Computed values

[transition-state theory on optB88-vdW//r2SCAN+rVV10 (no better than guessing on published processes)] natively oxidized Cu (modeled by Cu2O(100), 5.6 μ-OH/nm²) vs amorphous HfO2 (6.7 OH/nm²), initial uptake of tetrakis(dimethylamido)hafnium after the inhibitor butylphosphonic acid (100 Pa; a layer with a one-molecule gap in each cell wherever it stays), precursor partial pressure 10 Pa (remark: r2SCAN+rVV10 missed its lab check on sticking probabilities; first steps on ideal surfaces, not a film's selectivity; one patch of a glass that a learned potential made; this approach missed its lab check on selectivity; uptake on HfO2 may be too high; uptake on oxidised Cu is rough): log10 of the uptake rate on oxidised Cu over that on HfO2 at 150 °C = -27.1, log10 of the uptake rate on oxidised Cu over that on HfO2 at 250 °C = -23.4